Relaxed structures from a DFT study of RuO4 adsorbed on fluorinated bixbyite Y2O3(111), with 3.1 bridging F per nm²

They can include metastable forms and reference structures, such as a clean host or a free molecule. Learned potentials proposed many of the starting structures, and made any amorphous part.

A slab (F12O70RuY48), relaxed in r2SCAN+rVV10 with the first 43 atoms held:
131
Lattice="14.9658 0 0 -7.4829 12.9608 0 0 0 26" pbc="T T F"
F 4.047 0.017 5.001
F 12.923 3.493 5
F 5.474 9.456 5.006
F 0.049 6.609 5.212
F -1.782 9.61 5.212
F 1.732 9.696 5.212
O 3.622 6.319 5.573
O -3.82 6.661 5.574
O 0.197 12.935 5.573
O 10.936 0.109 5.799
O 9.258 3.16 5.781
O 2.113 3.43 5.799
O 5.593 3.358 5.781
O 7.597 6.435 5.781
O 9.4 9.412 5.8
Y -1.974 5.538 6.064
Y 3.67 8.479 6.064
Y -1.698 11.896 6.064
Y 3.773 2.04 6.223
Y 7.346 2.067 6.154
Y 11.31 2.242 6.223
Y 9.499 5.325 6.154
Y 5.602 5.561 6.154
Y 7.366 8.671 6.223
Y 0 8.637 6.348
Y 1.764 5.469 6.401
Y -3.626 8.694 6.401
Y 1.86 11.75 6.401
Y 0.272 2.369 6.498
Y -5.563 11.536 6.499
Y 5.291 12.004 6.497
O 1.866 0.789 6.745
O 13.347 1.215 6.743
O 7.237 10.947 6.746
O 5.519 0.789 7.097
O 11.52 4.381 7.097
O -0.263 4.499 7.071
O 5.409 7.783 7.095
O 3.713 10.479 7.072
O -3.451 10.934 7.072
O -1.658 7.551 7.281
O 1.77 7.746 7.28
O -0.112 10.617 7.281
O 7.576 2.325 8.295
O 5.695 5.237 8.301
O 9.167 5.411 8.297
O 11.038 1.951 8.454
O 3.651 2.424 8.459
O 7.754 8.589 8.463
O 2.043 5.147 8.614
O -4.033 8.619 8.618
O 2.005 12.148 8.616
O 0.25 2.14 8.715
O -5.753 11.665 8.723
O 5.494 12.098 8.722
Y 2.118 0.932 9.092
Y 13.095 1.366 9.092
Y 7.229 10.658 9.098
Y 5.635 1.333 9.186
Y 10.99 4.214 9.186
Y 5.82 7.414 9.195
Y 0.002 4.322 9.294
Y 7.481 4.322 9.344
Y -3.737 10.79 9.299
Y 3.728 10.801 9.312
Y 9.146 1.232 9.443
Y 3.975 4.42 9.457
Y 1.882 7.273 9.508
Y 9.335 7.31 9.454
Y -2.1 7.695 9.517
Y 0.238 10.951 9.504
O -0.229 6.485 9.89
O 1.965 9.502 9.862
O -1.739 9.922 9.89
O 4.029 0.009 9.99
O 12.936 3.484 9.982
O 5.474 9.467 10.024
O 7.212 0.066 10.164
O 11.316 6.218 10.173
O 3.938 6.676 10.187
O 5.786 3.221 10.371
O 9.273 3.41 10.367
O 7.389 6.337 10.364
O 13.195 0.886 11.315
O 1.652 1.097 11.32
O 7.595 10.979 11.343
O 9.568 0.867 11.518
O 0.269 4.114 11.501
O 9.452 7.851 11.547
O -4.031 10.647 11.522
O 3.437 4.239 11.557
O 3.735 11.102 11.566
O 1.657 7.423 11.827
O -1.827 7.828 11.848
O 0.232 10.667 11.838
Y -0.216 6.236 12.129
Y 2.13 9.599 12.114
Y -1.932 10.041 12.12
Y 0 0.013 12.249
Y -1.759 3.161 12.188
Y 5.655 9.907 12.23
Y -3.861 12.894 12.198
Y 3.632 6.316 12.423
Y -3.743 6.601 12.402
Y 0.123 12.936 12.408
Y 1.943 3.063 12.545
Y 9.369 3.073 12.517
Y 5.465 3.291 12.522
Y 7.639 6.563 12.51
Y 11.292 0.168 12.56
Y 9.193 9.713 12.555
O -2.082 5.203 12.802
O 5.72 5.458 12.838
O -1.923 12.175 12.798
O 7.369 2.198 12.879
O 9.399 5.283 12.878
O 4.036 8.517 12.853
O 11.359 2.324 13.047
O 7.283 8.669 13.038
O 3.8 1.957 13.056
F -0.055 2.029 13.397
F -5.694 11.991 13.388
F 5.761 11.958 13.379
F 1.832 5.172 13.524
F -3.963 8.678 13.579
F 1.985 12.264 13.644
O 2.218 9.268 14.505
O 3.956 6.934 14.837
O 5.114 9.634 14.846
Ru 3.746 8.629 15.022
O 3.517 8.71 16.699

A slab (F12O70RuY48), relaxed in r2SCAN+rVV10 with the first 43 atoms held:
131
Lattice="14.9658 0 0 -7.4829 12.9608 0 0 0 26" pbc="T T F"
F 4.047 0.017 5.001
F 12.923 3.493 5
F 5.474 9.456 5.006
F 0.049 6.609 5.212
F -1.782 9.61 5.212
F 1.732 9.696 5.212
O 3.622 6.319 5.573
O -3.82 6.661 5.574
O 0.197 12.935 5.573
O 10.936 0.109 5.799
O 9.258 3.16 5.781
O 2.113 3.43 5.799
O 5.593 3.358 5.781
O 7.597 6.435 5.781
O 9.4 9.412 5.8
Y -1.974 5.538 6.064
Y 3.67 8.479 6.064
Y -1.698 11.896 6.064
Y 3.773 2.04 6.223
Y 7.346 2.067 6.154
Y 11.31 2.242 6.223
Y 9.499 5.325 6.154
Y 5.602 5.561 6.154
Y 7.366 8.671 6.223
Y 0 8.637 6.348
Y 1.764 5.469 6.401
Y -3.626 8.694 6.401
Y 1.86 11.75 6.401
Y 0.272 2.369 6.498
Y -5.563 11.536 6.499
Y 5.291 12.004 6.497
O 1.866 0.789 6.745
O 13.347 1.215 6.743
O 7.237 10.947 6.746
O 5.519 0.789 7.097
O 11.52 4.381 7.097
O -0.263 4.499 7.071
O 5.409 7.783 7.095
O 3.713 10.479 7.072
O -3.451 10.934 7.072
O -1.658 7.551 7.281
O 1.77 7.746 7.28
O -0.112 10.617 7.281
O 7.58 2.318 8.295
O 5.702 5.233 8.294
O 9.165 5.402 8.294
O 11.046 1.951 8.455
O 3.653 2.415 8.456
O 7.75 8.586 8.455
O 2.033 5.143 8.613
O -4.043 8.624 8.613
O 2.009 12.146 8.613
O 0.252 2.145 8.72
O -5.748 11.666 8.721
O 5.496 12.101 8.72
Y 2.118 0.93 9.097
Y 13.099 1.364 9.095
Y 7.232 10.658 9.097
Y 5.64 1.326 9.189
Y 10.996 4.217 9.189
Y 5.814 7.41 9.188
Y 0.006 4.325 9.307
Y 7.483 4.318 9.344
Y -3.737 10.789 9.308
Y 3.731 10.8 9.307
Y 9.153 1.231 9.441
Y 3.975 4.414 9.441
Y 9.321 7.308 9.441
Y 1.867 7.264 9.509
Y -2.123 7.707 9.51
Y 0.256 10.942 9.51
O -0.256 6.496 9.875
O 1.982 9.486 9.876
O -1.726 9.93 9.877
O 4.027 0.004 9.993
O 12.947 3.481 9.992
O 5.475 9.468 9.992
O 7.226 0.062 10.163
O 11.297 6.223 10.163
O 3.926 6.668 10.163
O 5.795 3.216 10.366
O 9.281 3.407 10.366
O 7.372 6.331 10.366
O 13.195 0.882 11.329
O 1.652 1.087 11.329
O 7.601 10.982 11.33
O 9.582 0.869 11.519
O 0.278 4.157 11.55
O 3.447 4.224 11.52
O 9.421 7.859 11.52
O -4.018 10.636 11.551
O 3.74 11.118 11.551
O 1.632 7.39 11.839
O -1.895 7.849 11.841
O 0.266 10.674 11.841
Y -0.295 6.271 12.129
Y 2.197 9.563 12.129
Y -1.9 10.077 12.13
Y -1.75 3.152 12.195
Y 5.626 9.865 12.196
Y -3.875 12.896 12.197
Y 7.483 12.958 12.26
Y 3.658 6.356 12.404
Y -3.805 6.611 12.405
Y 0.148 12.947 12.405
Y 9.373 3.079 12.517
Y 5.465 3.3 12.517
Y 7.61 6.574 12.517
Y 11.303 0.161 12.565
Y 1.973 3.087 12.564
Y 9.173 9.704 12.565
O -2.146 5.192 12.772
O 4.058 8.501 12.772
O -1.91 12.22 12.772
O 7.379 2.206 12.875
O 9.364 5.284 12.875
O 5.706 5.463 12.875
O 3.813 1.954 13.058
O 11.365 2.321 13.057
O 7.271 8.678 13.057
F -0.049 2.026 13.4
F 5.751 11.901 13.4
F -5.701 11.987 13.4
F 2.143 5.092 13.664
F -4.145 8.552 13.667
F 1.999 12.274 13.668
O -0.195 7.056 14.464
O 1.466 9.257 14.463
O -1.27 9.594 14.463
Ru 0.001 8.636 15.084
O 0.003 8.635 16.761

A slab (F12O70RuY48), relaxed in r2SCAN+rVV10 with the first 43 atoms held:
131
Lattice="14.9658 0 0 -7.4829 12.9608 0 0 0 26" pbc="T T F"
F 4.047 0.017 5.001
F 12.923 3.493 5
F 5.474 9.456 5.006
F 0.049 6.609 5.212
F -1.782 9.61 5.212
F 1.732 9.696 5.212
O 3.622 6.319 5.573
O -3.82 6.661 5.574
O 0.197 12.935 5.573
O 10.936 0.109 5.799
O 9.258 3.16 5.781
O 2.113 3.43 5.799
O 5.593 3.358 5.781
O 7.597 6.435 5.781
O 9.4 9.412 5.8
Y -1.974 5.538 6.064
Y 3.67 8.479 6.064
Y -1.698 11.896 6.064
Y 3.773 2.04 6.223
Y 7.346 2.067 6.154
Y 11.31 2.242 6.223
Y 9.499 5.325 6.154
Y 5.602 5.561 6.154
Y 7.366 8.671 6.223
Y 0 8.637 6.348
Y 1.764 5.469 6.401
Y -3.626 8.694 6.401
Y 1.86 11.75 6.401
Y 0.272 2.369 6.498
Y -5.563 11.536 6.499
Y 5.291 12.004 6.497
O 1.866 0.789 6.745
O 13.347 1.215 6.743
O 7.237 10.947 6.746
O 5.519 0.789 7.097
O 11.52 4.381 7.097
O -0.263 4.499 7.071
O 5.409 7.783 7.095
O 3.713 10.479 7.072
O -3.451 10.934 7.072
O -1.658 7.551 7.281
O 1.77 7.746 7.28
O -0.112 10.617 7.281
O 7.585 2.317 8.298
O 5.708 5.237 8.3
O 9.171 5.423 8.307
O 11.038 1.948 8.459
O 3.655 2.426 8.455
O 7.759 8.583 8.471
O 2.043 5.148 8.611
O -4.042 8.616 8.624
O 1.999 12.144 8.617
O 0.249 2.14 8.713
O -5.752 11.67 8.72
O 5.499 12.099 8.719
Y 2.12 0.935 9.091
Y 13.097 1.365 9.093
Y 7.237 10.657 9.105
Y 5.639 1.336 9.185
Y 10.989 4.213 9.189
Y 5.83 7.409 9.191
Y 0.008 4.318 9.294
Y 7.488 4.321 9.347
Y -3.737 10.794 9.295
Y 3.729 10.801 9.292
Y 9.147 1.223 9.455
Y 3.977 4.421 9.451
Y 1.877 7.277 9.503
Y 9.33 7.314 9.497
Y -2.105 7.693 9.51
Y 0.229 10.936 9.515
O -0.227 6.481 9.873
O 1.977 9.508 9.882
O -1.751 9.916 9.89
O 4.034 0.015 9.982
O 12.938 3.484 9.99
O 5.477 9.466 9.999
O 7.21 0.054 10.173
O 11.306 6.219 10.185
O 3.932 6.681 10.164
O 5.793 3.223 10.369
O 9.278 3.394 10.369
O 7.388 6.328 10.391
O 13.192 0.878 11.319
O 1.651 1.112 11.312
O 7.608 10.964 11.356
O 9.561 0.846 11.545
O 0.274 4.127 11.51
O 3.44 4.25 11.539
O -4.047 10.67 11.51
O 3.757 11.123 11.523
O 9.437 7.853 11.617
O 1.636 7.443 11.831
O -1.817 7.806 11.814
O 0.213 10.632 11.846
Y -0.221 6.245 12.111
Y 2.167 9.616 12.109
Y -1.969 10.015 12.136
Y 0.009 0.007 12.248
Y -1.754 3.16 12.196
Y 5.585 9.896 12.193
Y -3.852 12.916 12.19
Y 3.647 6.388 12.386
Y -3.728 6.598 12.403
Y 0.111 12.902 12.403
Y 9.37 3.047 12.52
Y 1.959 3.086 12.544
Y 5.462 3.305 12.519
Y 11.311 0.156 12.553
Y 7.653 6.514 12.563
Y 9.232 9.759 12.598
O -2.075 5.2 12.816
O 4.024 8.532 12.778
O -1.928 12.159 12.803
O 7.364 2.181 12.88
O 9.421 5.25 12.863
O 5.696 5.47 12.858
O 3.808 1.971 13.055
O 11.366 2.305 13.057
O 7.252 8.669 13.082
F -0.053 2.03 13.393
F 5.751 11.93 13.385
F -5.666 12.062 13.365
F -3.778 8.76 13.493
F 1.925 5.195 13.555
F 2.017 12.049 13.572
O 8.608 9.713 14.941
O 7.379 7.036 15.016
O 5.706 9.417 14.958
Ru 7.224 8.728 15.283
O 7.267 8.763 16.977
